Computed values

Q: What does LAK + Landauer transport give for the S-decorated Σ5 (210)[001] symmetric tilt grain boundary in bcc W (taking the place of tungsten atoms, 1.11 solute atoms per square nanometre) (remark: the same calculation in r2SCAN missed its lab check on pure metals' clean boundaries; may not be converged)?
A: The change in specific resistance relative to the clean grain boundary is 0.060 fΩ m², the area-normalized resistance is 1.65 fΩ m², the mean reflection coefficient for electrons is 55.2 % and the area-normalized Landauer conductance is 0.3348 ×10¹⁵ S/m².

Q: What does LAK + Landauer transport give for Mg at the Σ5 (310)[001] symmetric tilt grain boundary in fcc Rh (taking the place of rhodium atoms, 4.38 solute atoms per square nanometre) (remark: the same calculation in r2SCAN missed its lab check on pure metals' clean boundaries; the solute changed the boundary's structure; may not be converged)?
A: The change in specific resistance relative to the clean grain boundary is 0.039 fΩ m², the area-normalized resistance is 0.541 fΩ m², the mean reflection coefficient for electrons is 56.3 % and the area-normalized Landauer conductance is 1.041 ×10¹⁵ S/m².

Task: estimate the r2SCAN + Landauer transport result for W at the Σ27 (115)[1-10] symmetric tilt grain boundary in fcc Cu (substituting for Cu, 1.0 solute atoms per nm²) (remark: this method missed its lab check on pure metals' clean boundaries; may depend on the cell's size; may not be converged; the boundary changed form in its last relaxation).
Answer: change in specific resistance relative to the clean grain boundary 0.298 fΩ m², area-normalized resistance 0.419 fΩ m², mean reflection coefficient for electrons 32.1 % and area-normalized Landauer conductance 0.7659 ×10¹⁵ S/m²

Task: estimate the r2SCAN + Landauer transport result for Si at the Σ19 (331)[1-10] symmetric-tilt GB of fcc Al (taking the place of aluminum atoms, 1.15 solute atoms per square nanometre) (remark: this method missed its lab check on pure metals' clean boundaries; may not be converged).
Answer: change in specific resistance relative to the clean grain boundary 0.001 fΩ m², area-normalized resistance 0.375 fΩ m², mean reflection coefficient for electrons 34.0 % and area-normalized Landauer conductance 0.9062 ×10¹⁵ S/m²

Q: What does PBEsol + Landauer transport give for Ni-for-Ti substitution at the (113) twin boundary of C54-TiSi2 (2.79 nm⁻² solute, setting a < b < c) (remark: the same calculation in r2SCAN missed its lab check on pure metals' clean boundaries; the solute changed the boundary's structure; may not be converged)?
A: The change in specific resistance relative to the clean grain boundary is 0.060 fΩ m², the area-normalized resistance is 1.72 fΩ m², the mean reflection coefficient for electrons is 50.8 % and the area-normalized Landauer conductance is 0.2952 ×10¹⁵ S/m².

Q: What does PBEsol + Landauer transport give for Sc at the Σ3 (112)[1-10] symmetric tilt grain boundary (coherent twin) in bcc Mo (substituting for Mo, 1.37 solute atoms per nm²) (remark: the same calculation in r2SCAN missed its lab check on pure metals' clean boundaries; the solute hardly binds there; the solute's site lies off the boundary plane; may not be converged)?
A: The change in specific resistance relative to the clean grain boundary is 0.092 fΩ m², the area-normalized resistance is 0.740 fΩ m², the mean reflection coefficient for electrons is 47.9 % and the area-normalized Landauer conductance is 0.6470 ×10¹⁵ S/m².